First-principles data

## amorphous Si3N4 substrate covered with NH2 at 4.3 per nm² and NH at 4.3 per nm², etch step (*N)2SiF2 + H2O(g) → (*N)SiF2(OH) + *NH (H2O breaking the Si-N back bond; once the site has reacted with 1 HF), Si site with initial bond lengths Si-F 1.59, 1.60 Å and Si-N 1.72, 1.73 Å, breaking the 1.72 Å bond, 1.16 nm² cell
RPBE//r2SCAN+rVV10 results
remark: r2SCAN+rVV10 missed its lab check on barriers; its edge-sharing tetrahedra may be unusually reactive; one patch of a glass that a learned potential made; one site of one small amorphous model; the surface is metastable, as it has a lower form
activation barrier relative to the adsorbed reactants: 1.70 eV
transition-state energy relative to the separated reactants: 1.51 eV
reverse barrier: 1.45 eV

## H-transfer step from adsorbed CH3CHC(O)CCHCHC to the Ir(111) surface, CH3CHC(O)CCHCHC* → CH3CC(O)CCHCHC* + H*
harmonic transition-state theory on optB88-vdW//rev-vdW-DF2 results
remark: the same calculation in rev-vdW-DF2 missed its lab check on barriers
decadic logarithm of the forward rate coefficient in s⁻¹ at 200 °C: 8.6
decadic logarithm of the forward rate coefficient in s⁻¹ at 300 °C: 9.4
decadic logarithm of the forward rate coefficient in s⁻¹ at 400 °C: 10.1
log₁₀(k_−1/s⁻¹), reverse step, per site with θ = 1 for each reacting adsorbate, T = 300 °C: 8.6

## gaseous RuI(CO), name: carbonyliodoruthenium
B2GP-PLYP-D3(BJ)//ωB97X-D3(BJ) results
remark: not checked against measurements; a ground state's spin is unsure
vertical ionisation energy (VIE): 8.52 eV
adiabatic ionization energy: 8.08 eV
adiabatic electron affinity Eea: 2.83 eV

## SiFN(CH3)2 adsorbed on Si-terminated C54-TiSi2(111)
RPBE//rev-vdW-DF2 results
remark: the same calculation in rev-vdW-DF2 missed its lab check
ΔEf (references: CH4(g), NH3(g), SiH4(g), HF(g), H2(g)): 1.06 eV

## 2H-moly disulfide, interstitial boron
DFT-HSE06 results
remark: a lower state may be missing; a charge may not be stable; this method missed its lab check
(3+/1+) charge transition level above the VBM: 0.06 eV
(3+/1+) charge transition level below the CBM: 1.39 eV

## transition state of the gas-phase abstraction Ru(EtCp)(dmpd) + H → Ru(cyclo[C(CHCH3)CHCHCHCH])(dmpd) + H2, doublet path; dmpd: 2,4-dimethylpentadienyl
ωB97X-D3(BJ) results
magnitude of ν_imag: 1326 1/cm
sum of Hirshfeld atomic charges Σq over the fragment from reactant 1: 0.02 e
total spin population on the atoms of the first reactant: 0.55

## low-density a-InGaZnO4 model with ρ = 5.53 g·cm⁻³, Ga atom (bonded to 5 O; 3.38 Å from the defect) at interstitial H (charge -1; as H on metal; nearest metals Zn at 1.8 Å, In at 1.9 Å, Ga at 2.6 Å, Zn at 2.7 Å and Ga at 3.4 Å)
DFT-r2SCAN results
remark: not checked against measurements; a learned potential made the glass; usually not the lowest form at this charge; without the cell's charged background, about 0.2 eV higher per unit of positive charge; with the core hole its sign may differ
initial-state Ga 1s core-level shift (CLS) from the mean Ga binding energy in the defect-free film: 0.42 eV
initial-state Ga 1s core-level binding energy shift relative to the same atom in the defect-free structure: -0.01 eV

## Mo(110) (clean surface), reaction SiMe3Cl → SiMe3* + Cl* (SiMe3Cl = chlorotrimethylsilane), 1.12 nm² of surface per supercell
optB88-vdW//r2SCAN+rVV10 results
remark: r2SCAN+rVV10 missed its lab check on barriers
activation energy from the adsorbed state: 0.42 eV
transition-state energy relative to the separated reactants: -0.34 eV

## Ag-doped stepped Ru(10-15) (one dopant atom on the Ru site 2.3 Å below the surface)
rev-vdW-DF2 results
Δz of Ag from the topmost clean-surface atoms (positive outward): -2.33 Å
Δr(Ag) relative to the lattice site: 0.06 Å
shortest Ag–Ru distance: 2.66 Å
Ag Bader charge: -0.10 e
max. host atom displacement: 0.12 Å

## polar Pca2₁ phase of HfO2 with 6.25 cat.% Gd and compensating vacancies on 1.56% of O sites, zero stress, single Hf30Gd2O63 SQS, homogeneous polarization switching via Pbcm, O ions crossing the cation planes
r2SCAN+rVV10 results
remark: this method missed its lab check; real films switch at far lower fields
ideal coercive field from the steepest point of the switching energy profile, forward: 18.3 MV/cm
intrinsic Ec from the steepest slope of the path (backward): 17.9 MV/cm

## gaseous Ga(iPr)2, name: diisopropylgallium
r2SCAN-D4//ωB97X-D3(BJ) results
remark: not checked against measurements
vertical ionisation energy (VIE): 6.60 eV
adiabatic ionization energy: 5.72 eV
vertical electron affinity EA_v: 0.63 eV
adiabatic electron affinity Eea: 1.03 eV
vertical detachment energy of the anion: 1.26 eV

## zinc monoxide (ZnO) (P63mc), prism-plane stacking fault with (11-20) fault plane, fault vector 1/2[1-101], fault spacing 31 Å
HSE06 on r2SCAN geometries results
remark: not checked against measurements
calculated band gap of the perfect crystal: 2.544 eV

## Pd6/Cu(100), lowest-energy isomer identified, without surface reaction
RPBE results
remark: the same calculation in r2SCAN+rVV10 missed its lab check; a larger cell may hold a lower, longer shape; this method wrongly makes the bulk metal magnetic
excess energy per atom relative to the bulk metal: 0.03 eV

## gaseous BCl3(NMe3), name: trichloro(trimethylamine)boron
PBE0-D3(BJ)//ωB97X-D3(BJ) results
remark: not checked against measurements
vertical ionisation energy (VIE): 9.75 eV
IP_ad (cation is a complex of weakly interacting fragments): 8.60 eV

## amorphous SiO2 with 4.1 OH per nm², tetrakis(dimethylamido)hafnium adsorbed on a full inhibitor layer of butylphosphonic acid (bound by BuPO3H2 + OH* → PC4H10O3* + H2O; 3.4 per nm²), less one molecule per cell,, 1.45 nm² cell
r2SCAN+rVV10 results
remark: one patch of a glass that a learned potential made; the slab has a lower form
d(Hf_mol···O_inh), shortest: 2.29 Å
height of the precursor's Hf relative to the undisturbed layer's topmost non-H atom: -2.2 Å
Bader charge of the adsorbate: 0.01 e

## B3-type AlN with cation-site occupancies of 6.25% Zn and 2.08% W, σ = 0, single SQS configuration, Al44Zn3WN48
r2SCAN+rVV10 results
volume per cation: 21.11 Å3